Computed values

p(2×1)-O/Mo(110) (0.5 ML, threefold hollow), surface Mo atom (bonded to O and 10 Mo, and to O of the adsorbate; 1.1 Å below the adsorbate-free surface's top heavy atom) beside intact adsorbed MeSO3H, coverage 0.89 per nm² | r²SCAN ΔSCF on r²SCAN+rVV10 geometries (remark: its lab check passed, but had no case like this; at best metastable, as a reacted form is lower) | Mo 3d5/2 binding energy (referenced to the Fermi level, calibrated to one measured line) 228.20 eV | ΔBE(Mo 3d5/2) vs. the substrate peak 0.31 eV | initial-state Mo 3d5/2 chemical shift referenced to the substrate signal 0.46 eV | core-hole screening contribution to the Mo 3d5/2 BE shift relative to the substrate signal -0.15 eV